| Crystal | Case | Theory | Remark | Result |
|---|---|---|---|---|
| amorphous In-Zn-O with In:Zn = 5:1 | In atom (neighbours O at 2.09, 2.13, 2.18, 2.25 and 2.32 Å; nearest metal Zn at 3.34 Å; 2.73 Å from the defect) at an O vacancy (charge +2; the missing O was bonded to 4 In and 1 Zn; nearest metals Zn at 2.2 Å, In at 2.5 Å, In at 2.6 Å, In at 2.7 Å and In at 2.8 Å) | DFT (r2SCAN) | such values missed their lab check, which had only other elements; a learned potential made the glass; the sign means little, as η is near 1 | C_Q(¹¹⁵In) 143 MHz; asymmetry parameter of the nuclear quadrupole interaction 0.98 |
| O-site N dopant in amorphous InGaZnO (In/Ga/Zn = 3/1/1) | O site, defect-free cell: d(O–Ga) = 1.86 Å, d(O–Zn) = 2.06 Å, d(O–In) = 2.34, 2.48 Å | DD-PBE0 | a learned potential made the glass; not checked against measurements, and a related check on crystals missed; a single hole may be bound too weakly; one site in one model | donor ionization energy (+1/0) 0.39 eV; E_CBM - E(0/-1) 0.89 eV; E(+1/0) - E_VBM 2.69 eV; acceptor ionization energy (0/-1) 2.19 eV |